Computed values

crystal; symmetry; method; result
Cr3RbS5; C2/m; r2SCAN meta-GGA; "n(Rb 4p) per atom summed over filled states 6.0; rubidium 4p band centre (filled states only, valence band top at zero) -10.98 eV; n(Cr 3d) per atom summed over filled states 4.7; chromium 3d band centre (filled states only, valence band top at zero) -2.13 eV; n(S 3p) per atom summed over filled states 4.8; sulfur 3p band centre (filled states only, valence band top at zero) -2.83 eV"
TiNbSnB; P-6m2; r2SCAN meta-GGA; "n(Ti 3d) per atom summed over filled states 2.8; titanium 3d band centre (filled states only, Fermi level at zero) -1.99 eV; n(Nb 4d) per atom summed over filled states 4.2; niobium 4d band centre (filled states only, Fermi level at zero) -2.69 eV; n(Sn 5s) per atom summed over filled states 1.4; tin 5s band centre (filled states only, Fermi level at zero) -7.66 eV"
PdNiCaAs2; I-4m2; r2SCAN meta-GGA; "n(As 4p) per atom summed over filled states 3.9; arsenic 4p band centre (filled states only, Fermi level at zero) -4.27 eV"
C10H10Br2CdN2; Pnnm; r2SCAN+rVV10; "n(N 2p) per atom summed over filled states 3.6; nitrogen 2p band centre (filled states only, valence band top at zero) -4.53 eV; n(H 1s) per atom summed over filled states 0.7; hydrogen 1s band centre (filled states only, valence band top at zero) -6.11 eV; n(Cd 4d) per atom summed over filled states 10; cadmium 4d band centre (filled states only, valence band top at zero) -6.78 eV"
AuNa2RbO2; Pnnm; r2SCAN meta-GGA; "n(Rb 4p) per atom summed over filled states 6.0; rubidium 4p band centre (filled states only, valence band top at zero) -10.73 eV; n(Au 5d) per atom summed over filled states 9.4; gold 5d band centre (filled states only, valence band top at zero) -3.23 eV; n(O 2p) per atom summed over filled states 5.2; oxygen 2p band centre (filled states only, valence band top at zero) -1.72 eV"
BiCr2TaO8; Cmmm; r2SCAN+U; "n(Ta 5d) per atom summed over filled states 2.3; tantalum 5d band centre (filled states only, valence band top at zero) -4.79 eV; n(O 2p) per atom summed over filled states 5.0; oxygen 2p band centre (filled states only, valence band top at zero) -3.46 eV"
NiCo5Sc2B2; P4/mbm; r2SCAN meta-GGA; "n(Sc 3d) per atom summed over filled states 2.0; scandium 3d band centre (filled states only, Fermi level at zero) -2.58 eV; n(Co 3d) per atom summed over filled states 7.9; cobalt 3d band centre (filled states only, Fermi level at zero) -2.13 eV; n(Ni 3d) per atom summed over filled states 8.7; nickel 3d band centre (filled states only, Fermi level at zero) -2.31 eV"
La6Cu2Sn7; C2/m; r2SCAN meta-GGA; "n(La 5d) per atom summed over filled states 2.2; lanthanum 5d band centre (filled states only, Fermi level at zero) -1.94 eV; n(La 4f) per atom summed over filled states 0.1; lanthanum 4f band centre (filled states only, Fermi level at zero) -1.49 eV; n(Cu 3d) per atom summed over filled states 9.7; copper 3d band centre (filled states only, Fermi level at zero) -3.24 eV"
Ga7Cu5La; Imm2; r2SCAN meta-GGA; "n(La 5d) per atom summed over filled states 2.6; lanthanum 5d band centre (filled states only, Fermi level at zero) -2.93 eV; n(La 4f) per atom summed over filled states 0.2; lanthanum 4f band centre (filled states only, Fermi level at zero) -2.00 eV; n(Cu 3d) per atom summed over filled states 9.7; copper 3d band centre (filled states only, Fermi level at zero) -3.63 eV"
Ni11Zr9; I4/m; r2SCAN meta-GGA; "n(Zr 4d) per atom summed over filled states 3.2; zirconium 4d band centre (filled states only, Fermi level at zero) -2.54 eV; n(Ni 3d) per atom summed over filled states 8.8; nickel 3d band centre (filled states only, Fermi level at zero) -2.26 eV"
RhLaH2; P4/mmm; r2SCAN meta-GGA; "n(H 1s) per atom summed over filled states 1.1; hydrogen 1s band centre (filled states only, Fermi level at zero) -6.41 eV"
PaLiCSe; R-3m; r2SCAN meta-GGA; "n(Pa 6d) per atom summed over filled states 2.7; n(Pa 5f) per atom summed over filled states 1.5; protactinium 5f band centre (filled states only, valence band top at zero) -1.55 eV; n(C 2p) per atom summed over filled states 2.9; carbon 2p band centre (filled states only, valence band top at zero) -1.88 eV; n(Se 4p) per atom summed over filled states 4.9"